Computed values

At the DFT (r2SCAN) level, FeW₂B₂ (112) (Immm) shows a surface energy of 3.15 J/m². According to HSE06+D3, As₂Te₃ (C2/m) has a computed least direct gap of 0.77 eV, a computed band gap with spin-orbit coupling of 0.39 eV, a density of 6.66 g/cm³ and an energy above competing phases of -7 meV/atom. Experimentally, it has a band gap of 1.0 eV (monoclinic, 0 K), a band gap of 1.0 eV (298 K) and a density of 6.25 g/cm³ (monoclinic). At the the Wannier-Mott model (on r2SCAN's masses and permittivity) level, orthorhombic InAgS₂ (remark: by the Wannier-Mott model) shows a computed binding energy of the exciton that the optical gap counts of 0.03 eV. At the PBE0 level, In₇NaSi₄F₂₄ (P-43m) shows a computed band gap of 5.32 eV.